Calculated properties

* Ge<sub>6</sub>NbTi<sub>2</sub> (No. 21): TPSS cell volume per atom 15.9 Å3/atom